First-principles data

HgCdSe2 (mercury cadmium selenide) (I-42d, no. 122) by r2SCAN => formation enthalpy -0.49 eV per atom